Calculated properties

formula	symmetry	system	functional	remark	surface energy σ [J m⁻²]
rutile GeO2	No. 136	(101) face, t_film = 9.7 Å	PBE+D3(BJ)	doubtful: it includes the strain energy of another functional's geometry	1.87
δ′-Ti2N	-	(100) face, t_film = 6.2 Å	AM05	doubtful: it includes the strain energy of another functional's geometry	2.14
MgCdTe2	R3m	(11-20) surface, 7.0 Å film	DFT-PBE	-	0.28
LiSbTe2	No. 166	(11-20) face, t_film = 8.5 Å	MS2	doubtful: it includes the strain energy of another functional's geometry	0.28